Computed values

CCSD(T)//PBE0-D3(BJ) run on gas-phase reaction B(NH2)(NMe2)2 → B(NH2)(NMe2) + NMe2 (remark: not checked against measurements) finished: enthalpy of bond dissociation at 298 K = 458.8 kJ/mol
ωB97M-V//PBE0-D3(BJ) run on gas-phase reaction WCl5(SMe) → WCl5 + SMe (remark: not checked against measurements; unsure, as CCSD(T) disagrees; spin-orbit coupling is treated only roughly) finished: enthalpy of bond dissociation at 298 K = 110.2 kJ/mol, ΔG (298 K, 1 bar) = 61 kJ/mol, ΔG (500 K, 1 bar) = 28 kJ/mol, ΔG (700 K, 1 bar) = -5 kJ/mol